With PBEsol, we obtain for CdMnSe2 [Cm] (+0.8% biaxial strain in the (001) plane) an average volume per atom of 26.0 Å^3/atom.
Calculations on Al3B5N8 [P-6m2] (at 8 GPa) with r²SCAN+D3(BJ) yield an average volume per atom of 9.6 Å^3/atom.